DFT results

Compound; Space group; System; Theory; Volume [Å³ per atom]
PdNiSi2; P4/nmm, #129; without spin polarization; r²SCAN; 12.8